Computed values

| Formula | Space group | System | Method | Remark | Result |
|---|---|---|---|---|---|
| clean Al(111) surface | - | F atom (in F3S, which has no bond to the surface; bonded to S; F-S 1.58 Å; one of 2 alike) of reacted SF6 (split into F3S (with no bond to the surface) and 3 × F (on Al)), θ = 0.91 nm⁻² | PBEsol ΔSCF on r2SCAN+rVV10 geometries | not checked against measurements; other products may be lower; a charge-transfer final state, so the main line may lie higher | F 1s BE shift (after adding the work function of the surface without adsorbates, reference: F attached to S in SF6 vapor) -4.21 eV |
| monoclinic hafnium(IV) oxide | - | N_O-N_O, O sites with 3 Hf ligands, mean bond length 2.08 Å, and 3 Hf ligands, mean bond length 2.08 Å, net spin moment 0 μB when the charge is 0 and 1 μB when it is -1, metastable geometry at charge -1 | DD-r2SCAN | it has rearranged away from the named sites; one charge is never the lowest (negative U) | mass-weighted structural difference ΔQ = (Σ mi ΔR_i²)^½ between charge states 0 and -1 3.90 amu^½ Å; maximum ionic displacement between the 0 and -1 charge states 0.30 Å |
| O interstitial at the 180° domain wall on (100) in polar orthorhombic (Pca21) Hf0.5Zr0.5O2 | - | reversed tetragonal distortion with in-register polar layers, layered cation order alternating along c, q = -2, site (0, 0, 0.5) of the nonpolar parent cell, 51 Å² of wall per defect, wall motion via oxygen crossing the cation plane | r2SCAN+rVV10 | not checked against measurements; the extra O can hold its layer partly reversed; the wall slides freely from some places; a well on the path isn't counted; uncorrected for its images' field, which can attract the wall | overall barrier to wall passage through the defect, lower-barrier direction 0.488 eV; Ea for domain-wall motion past the defect (overall, hard direction) 0.532 eV |
| beta-Si3N4 | P63/m | Si on N's site next to interstitial H, on the N site with 3 Si neighbours at a mean 1.73 Å, net spin 0 μB at charge +2 and 1 μB at charge +1, in a metastable form at charge +1 | r2SCAN + one-dimensional multiphonon theory with HSE06 coupling | one charge is never the lowest (negative U); the pair isn't bound at some charges; such values missed their lab check badly, and real capture can be far faster | direct multiphonon-emission cross section for valence-band hole capture at room temperature, q = +1 3.2e-20 cm² |
| clean Rh(111) surface | - | band of the antisymmetric C-H stretch of CH3 bonded to In (4 modes per cell) at the reacting site after the step InMe3 → InMe2* + Me*, in-plane cell area of 1.0 nm² | r2SCAN+rVV10 | the product may have lower forms | mean internuclear distance r of the bonds taking part in the stretch 1.092 Å; Cartesian harmonic force constant k coupling the two atoms along their bond 30.7 eV/Å² |
| clean Ru(0001) surface | - | band of the C-C stretch of CH3 bonded to C (one mode per cell) at the reacting site before the step Et* + H* → C2H6 (earlier: C2H6 dissociates at a bond to H), in-plane cell area of 1.0 nm² | rev-vdW-DF2 | - | mean internuclear distance r of the bonds taking part in the stretch 1.540 Å |
| Si(100)-2×1 surface saturated with H–Si–Si–NH2 dimers, all oriented the same way within a row | - | surface N atom (bonded to 2 H and Si, and to B of the adsorbate; level with the adsorbate-free surface's top heavy atom) beside intact adsorbed BF3, θ = 0.85 nm⁻² | HSE06 ΔSCF on r2SCAN+rVV10 geometries | its lab check passed, but had no case like this | N 1s BE (vs. E_vac of the adsorbate-free surface, one-point calibration to experiment) 404.45 eV |
| gas-phase reaction WOCl4(NH3) → WOCl4 + NH3 | - | - | a collision-limit estimate on ωB97M-V//PBE0-D3(BJ) | not checked against measurements | log10 of the upper-bound first-order rate constant (s⁻¹) in the high-pressure limit at 200 °C 6.8; log10 of the upper-bound first-order rate constant (s⁻¹) in the high-pressure limit at 300 °C 8.6; log10 of the upper-bound first-order rate constant (s⁻¹) in the high-pressure limit at 400 °C 9.8 |
| Pt at the Si site near the interface of HfO2/SiO2 on Si0.75Ge0.25(001) pseudomorphic to Si | - | 3.1 Å from interface 1 into the Si0.75Ge0.25, whose upper (001) face abuts SiO2 | HSE06 | one site in one model | E(0/-1) − EV, with EV of Si0.75Ge0.25 0.54 eV; E(-1/-2) − EV, with EV of Si0.75Ge0.25 0.90 eV |
| clean rutile TiO2 (110) surface | - | ordered monolayer of the phosphonic acid C11H26NO3P (R-PO(OH)2 → RPO3H* + H*, R = 11-aminoundecyl, H* on a surface anion), 3.49 molecules per square nanometre, with 2 in the computational cell | r2SCAN+rVV10 on rev-vdW-DF2 geometries | not checked against measurements; sensitive to the slab's thickness; protons moved, so the layer isn't quite the equation's product | grafting energy per molecule from the vapour onto the ungrafted surface (favourable when negative) -3.58 eV |
| w-ZnO(0001) parallel-plate capacitor (RuAl(110) plates, shorted, V = 0) | - | single-domain film of 8 cation layers, abrupt interfaces, CsCl-type RuAl coherently strained to the film | r2SCAN+rVV10 | not checked against measurements; the electrode is strained by up to 6.2%; an electrode reconstructed; carriers spilled into the film in r2SCAN+rVV10, so barriers and fields reflect a pinned band edge, not the interface | Pz(film center)/Pz(bulk) 104 % |
| hydroxyl-covered wurtzite-type ZnO(0001) bearing 5.6 bridge-bonded OH groups per square nanometer | - | surface O atom (bonded to Zn, and to Cl of the adsorbate; 0.7 Å above the adsorbate-free surface's top heavy atom) beside reacted ClF3 (split into ClF2 (on O and Zn) and F (on Zn)), θ = 0.92 nm⁻² | r2SCAN on r2SCAN+rVV10 geometries | the slab has an unscreened polarization field; other products may be lower; less sure, as electrons probably drifted into a level that the hole pulls down | Bader charge on core-ionised O, counting the hole's positive charge -0.52 e |
| perovskite modification of KTaO3 | - | (111) film at 0% biaxial strain, space group Pm-3m, pseudocubic axes a ≤ b ≤ c | PBEsol on r2SCAN+rVV10 geometries | not checked against measurements | average potassium Born charge along a 1.15 e; ⟨Z*bb⟩ of K 1.15 e; average c-axis Born charge of potassium 1.15 e; average tantalum Born charge along a 8.75 e; ⟨Z*bb⟩ of Ta 8.75 e; average c-axis Born charge of tantalum 8.75 e |
| amorphous oxide with a metal composition of In:Ga:Zn = 2:3:1 | - | O atom (bonded to 1 In, 1 Ga and 1 Zn; 2.90 Å from the defect) at interstitial H (charge +1; as a hydroxyl; nearest metals Ga at 2.5 Å, Zn at 2.6 Å, Zn at 2.8 Å, In at 2.9 Å and In at 2.9 Å) | r2SCAN | not checked against measurements; a learned potential made the glass; without the cell's charged background, about 0.2 eV higher per unit of positive charge; with the core hole its sign may differ | O 1s binding energy shift in the initial-state approximation, relative to the O mean in the pristine film -0.18 eV; change in the atom's initial-state O 1s binding energy on introducing the defect 0.05 eV |
| BeTe | F-43m | cleavage on the (100) plane, cut between atomic planes 1.42 Å apart, with Be outermost on one side and Te on the other | r2SCAN+rVV10 on r2SCAN geometries | not checked against measurements | critical stress σc for rigid cleavage, estimated at the r²SCAN peak-stress opening 23.6 GPa |
| amorphous oxide with a metal composition of In:Ga:Zn = 3:2:1 | - | O atom (neighbours Zn at 2.01 Å (which has 5 O), In at 2.11 Å (5 O), In at 2.17 Å (6 O), In at 2.26 Å (6 O)), no defects, quench #6, broadening = 1 eV, energy calibrated to expt. ZnO peak | LAK with a full core hole on r2SCAN geometries | such values missed their lab check; a learned potential made the glass | O K-edge onset energy (σ = 0.25 Mb) 531.46 eV; intensity-weighted mean energy of the O K-edge absorption (528–548 eV) 538.57 eV; O K-edge XANES peak energy (peak 1 of 4) 533.1 eV; O K-edge photoabsorption peak location (no. 2 of 4) 535.1 eV; O K-edge XAS peak energy E_peak (3rd of 4) 537.9 eV; energy position of peak 4 of 4 in the O K-edge X-ray absorption near-edge structure 544.4 eV |